{"compound": "[Fe(NH2OH)2(H2O)4]2+ cation in aqueous media", "system": "octahedral, quintet, ligand bound by 2 O on N, protonated at amine N ×2; ligand, in any protonation state: hydroxylamine", "method": "B3LYP-D4/C-PCM with no outer waters", "highest harmonic wavenumber [cm-1]": 3834}
{"compound": "N_O defect in a-In-Ga-O (In/Ga = 3/1)", "system": "on the site of a host O formerly bound to In (2.15 Å), In (2.16 Å), In (2.17 Å) and In (2.21 Å)", "method": "HSE06 (relaxed in HSE06)", "remark": "a learned potential made the glass; not checked against measurements, and a related check on crystals missed; one site in one model; includes a lasting rearrangement of the glass", "transition level below conduction band (+1/0) [eV]": 0.93, "transition level above valence band (+1/-1) [eV]": 1.15, "transition level above valence band (+1/0) [eV]": 1.31}
{"compound": "gas-phase ion-pair formation e⁻ + WO2Me → WO2⁻ + CH3⁺ + e⁻", "method": "r²SCAN-D4//ωB97X-D3(BJ)", "remark": "not checked against measurements", "thermochemical threshold energy at 0 K [eV]": 11.39}
{"compound": "gaseous Ru(dmp)3", "system": "dmp: 3-dimethylaminopropyl", "method": "PBE0-D3(BJ)", "dipole moment [D]": 5.03, "HOMO energy [eV]": -4.29, "computed HOMO-LUMO gap [eV]": 3.50, "zero-point energy [kJ/mol]": 1329.6, "standard entropy at 298 K [J/(mol K)]": 647, "harmonic wavenumber of the strongest infrared band [cm-1]": 2987}
{"compound": "C4H2O4²⁻ binding to [In(H2O)6]³⁺ in water to give [In(C4H3O4)(OH)(H2O)4]⁺ with release of H2O", "system": "ligand, in any protonation state: maleate", "method": "ωB97M-V/SMD//B3LYP-D4 with 12 explicit outer waters", "remark": "this method missed its lab check; the method's mean absolute error on like measurements is 1.8 log units", "log10 of the binding constant at 25 °C": 5.8, "standard Gibbs energy of reaction at 25 °C [kJ/mol]": -33.3}
{"compound": "amorphous Si3N4, surface groups: 4.3 NH2/nm² + 4.3 NH/nm²", "system": "reaction [C2H3O2]* + Hf(OiPr)4 → OiPr* + [C2H3O2]Hf(OiPr)3 (Hf(OiPr)4 = tetraisopropoxohafnium) at a full inhibitor layer of acetic acid (bound by AcOH + NH2* → C2H3O2* + NH3; 4.3 per nm²), less one molecule per cell,, simulation cell cross-section 1.16 nm²", "method": "r²SCAN+rVV10", "remark": "not checked against measurements; its edge-sharing tetrahedra may be unusually reactive; one patch of a glass that a learned potential made; the slab has a lower form", "reaction energy (from the separated reactants to the adsorbed products) [eV]": -1.32, "reaction energy (from the separated reactants to the separated products) [eV]": -0.50}
{"compound": "pristine p(2×2)-reconstructed Ge(100) with buckled dimers", "system": "O atom (bonded to H and C, and to Ge of the surface) of intact adsorbed MeOH, θ = 0.78 nm⁻²", "method": "r²SCAN on r²SCAN+rVV10 geometries", "Bader charge of O (ground state) [e]": -1.19}
{"compound": "gaseous B(CF3)2", "system": "name: bis(trifluoromethyl)boron", "method": "B2GP-PLYP-D3(BJ)//ωB97X-D3(BJ)", "remark": "not checked against measurements; a ground state's spin is unsure", "adiabatic electron affinity [eV]": 2.07, "anion vertical detachment energy [eV]": 2.45}
{"compound": "HfO2 (polar orthorhombic, Pca2_1) co-doped with Y on 12.5% and Ge on 6.25% of cation sites, with charge-compensating vacancies on 3.12% of the O sublattice", "system": "zero stress, one Hf26Y4Ge2O62 special quasirandom structure (SQS)", "method": "r2SCAN", "remark": "not checked against measurements", "lattice constant a [Å]": 5.248, "lattice constant b [Å]": 5.076, "lattice constant c [Å]": 5.109}
{"compound": "Heusler Ni2NbAl", "method": "r2SCAN", "remark": "not checked against measurements; the lattice has imaginary phonons at 295 K in one or more functionals", "share of the projected density of states at the Fermi level (Ni d orbitals) [%]": 51}
{"compound": "single gas-phase pair of neutral As and Te atoms", "system": "lowest electronic state found, head-on collision, vs. center-of-mass energy", "method": "scalar-relativistic LDA", "remark": "not checked against measurements", "distance of closest approach (at 1000 eV) [Å]": 0.663, "distance of closest approach (at 3000 eV) [Å]": 0.4694}
{"compound": "Al3Sc", "space_group": "Pm-3m", "system": "randomly placed interstitial O atoms, 12.0 per 100 lattice sites, atoms at rest, averaged over directions", "method": "LDA + Kubo-Greenwood on PBEsol geometries", "remark": "not checked against measurements", "residual resistivity [μΩ cm]": 152, "residual resistivity per defect concentration [μΩ cm per % of sites]": 13}
{"compound": "alpha-quartz SiO2", "space_group": "P3221", "system": "vacancy of Si next to interstitial H, charge +1, spin 1, about C1 symmetry", "method": "HSE06", "remark": "such values missed their lab check; not corrected for spin contamination; values under 150 MHz may be the supercell's", "zero-field splitting D (spin-spin part only) [MHz]": 59904, "size of the zero-field splitting E (spin-spin part only) [MHz]": 46}
{"compound": "gaseous CF2ICF2I", "system": "name: tetrafluoro-1,2-diiodoethane", "method": "ωB97M-V//ωB97X-D3(BJ)", "I 5p share of the orbital emptied by vertical ionization [%]": 98, "root-mean-square radius of the orbital emptied by vertical ionization [Å]": 2.0}
{"compound": "reaction AuH⁺(g) → Au⁺(g) + H(g)", "method": "ωB97M-V//ωB97X-D3(BJ)", "remark": "not checked against measurements; unsure, as CCSD(T) disagrees", "dissociation energy at 0 K [eV]": 1.93}
{"compound": "zinc-blende GeSi", "space_group": "F-43m", "system": "interstitial B, ordered model, charge +1, no free-carrier scattering, 1e20 defects/cm³", "method": "r²SCAN + T-matrix and Boltzmann transport", "remark": "this method missed its lab check on dopants that give free carriers; the real, disordered material conducts heat much less well", "mean phonon-defect scattering rate from the force-constant change alone (0.5 THz) [ns⁻¹]": 0.0012, "mean phonon-defect scattering rate from the force-constant change alone (1 THz) [ns⁻¹]": 0.027, "mean phonon-defect scattering rate from the force-constant change alone (1.5 THz) [ns⁻¹]": 0.22, "mean phonon-defect scattering rate from the force-constant change alone (2 THz) [ns⁻¹]": 1.4, "mean phonon-defect scattering rate from the force-constant change alone (3 THz) [ns⁻¹]": 38, "mean phonon-defect scattering rate from the force-constant change alone (4 THz) [ns⁻¹]": 89}
{"compound": "silicon (100) surface, 2×1 dimer reconstruction, with one hydrogen atom on each dimer atom", "system": "reaction Si-H* + GeCl4 → Si-Cl* + GeHCl3, surface cell area 1.18 nm², p = 10 Pa", "method": "transition-state theory on rev-vdW-DF2//r²SCAN+rVV10", "remark": "this method missed its lab check on sticking probabilities", "Arrhenius activation energy of the reaction from the adsorbed state (250 °C) [eV]": 1.19, "log10 of the rate constant of the reaction from the adsorbed state in s⁻¹ (250 °C)": 1.0, "log10 of the reverse rate constant in s⁻¹ (250 °C)": -2.6, "log10 of the reaction probability per collision (250 °C)": -12.8}
{"compound": "dissociative electron capture by gaseous TiBr3 to give TiBr2⁻ and atomic bromine", "method": "ωB97M-V//ωB97X-D3(BJ)", "remark": "not checked against measurements; unsure, as CCSD(T) disagrees; a ground state's spin is unsure", "thermochemical threshold energy at 0 K [eV]": 2.14}
{"compound": "gaseous SnMe3(NHEt)", "method": "PBE0-D3(BJ)", "dipole moment [D]": 0.79, "HOMO energy [eV]": -6.07, "computed HOMO-LUMO gap [eV]": 5.69, "zero-point energy [kJ/mol]": 498.3, "standard entropy at 298 K [J/(mol K)]": 479, "harmonic wavenumber of the strongest infrared band [cm-1]": 777}
{"compound": "gas-phase reaction RhBr3 + SiH4 → RhHBr2 + SiH3Br", "method": "ωB97M(2)//PBE0-D3(BJ)", "remark": "not checked against measurements; a ground state's spin is unsure", "reaction enthalpy at 298 K [kJ/mol]": -48.0}
{"compound": "single gas-phase pair of neutral Be and Ga atoms", "system": "lowest electronic state found, head-on collision, vs. center-of-mass energy", "method": "scalar-relativistic ωB97M-V", "remark": "not checked against measurements", "distance of closest approach (at 1 eV) [Å]": 1.811, "distance of closest approach (at 3 eV) [Å]": 1.583, "distance of closest approach (at 10 eV) [Å]": 1.270, "distance of closest approach (at 30 eV) [Å]": 0.969, "distance of closest approach (at 100 eV) [Å]": 0.692, "distance of closest approach (at 300 eV) [Å]": 0.4925}
{"compound": "bare (10-10) face of AlN", "system": "surface N atom (bonded to 4 Al; 0.1 Å below the adsorbate-free surface's top heavy atom) beside reacted CF2 (split into CF (on Al and N) and F (on Al)), θ = 1.08 nm⁻²", "method": "HSE06 ΔSCF on r²SCAN+rVV10 geometries", "remark": "its lab check passed, but had no case like this; other products may be lower", "core-level N 1s binding energy (from the vacuum level of the adsorbate-free surface, calibrated to one measured line) [eV]": 401.08, "core-level N 1s binding-energy shift (relative to the substrate's own line) [eV]": -0.04}
{"compound": "splitting of a free GeF4(PH3) molecule into neutral GeF3(PH3) and F fragments", "method": "ωB97M-V//ωB97X-D3(BJ)", "remark": "not checked against measurements", "bond dissociation energy at 0 K [eV]": 5.07}
{"compound": "N on O's site in a stack of monoclinic HfO2(010) between Mo(110) electrodes", "system": "9.7 Å from the electrode's outer plane at interface 1, in the monoclinic HfO2, at a site bonded to 3 Hf, 9.4×10¹³ per cm²", "method": "LAK", "remark": "one site in one model; not checked against measurements", "formation energy at the electrode's Fermi level (against N2 molecules and O2 molecules) [eV]": 3.68}